DFT results

Q: What does DD-r2SCAN give for La on Hf's site next to a vacancy of O in HfZrO4 (Pc) (an ordered alloy, in its lowest form at each charge) (remark: the supercell may bias an open shell's anisotropy; not checked against measurements)?
A: The strain derivative of the formation energy in charge state 0 under tensile biaxial strain in the (001) plane is -163 meV/% and the slope of defect formation energy vs. axial tensile strain, uniaxial stress in the [100] direction, q = 0 is -58 meV/%.

Q: What does r2SCAN give for a C(O)-Cu(i) pair in α-quartz SiO2 (charge-state-specific ground-state geometry) (remark: the supercell may bias an open shell's anisotropy; not checked against measurements)?
A: The strain derivative of the formation energy in charge state 0 under tensile biaxial strain in the (001) plane is -116 meV/%, the strain derivative of the defect formation energy for uniaxial stress along [100] (tensile strain positive), charge state 0, minimum over defect orientations is -67 meV/% and the rate of change of the formation energy with uniaxial-stress tensile strain along [100], q = 0, highest value over orientations is -39 meV/%.